DFT results

Task: estimate the PBEsol result for a (100)-oriented WTa2ZrC4 surface [I-4m2, tetragonal] (t_film = 8.9 Å).
Answer: calculated band gap 0.00 eV